We ran GGA-PBE on SiO2 (P6222) (+1.5% uniaxial strain along [1-100]) and found that its electron effective mass is 0.52 mₑ. Experimentally, SiO2 (amorphous) has an electron mass of 0.5 m_e (film, tunnelling effective mass, thermally grown thin oxide, Fowler-Nordheim tunnelling).

When PbGa2O4 (Cc) (under biaxial strain of -0.75% in the (001) plane) is calculated with GLLB-SC, the electron effective mass is 0.96 mₑ.